Calculated properties

Formula	Symmetry	Case	Method	Result
BaSrAg3	Cmcm	neutral strontium-site vacancy	DFT-r2SCAN	change of the net moment by a vacancy 0.00 μB
MgBe7Ge8As4P12	P1	-	r²SCANh	net moment 0.0 μB/atom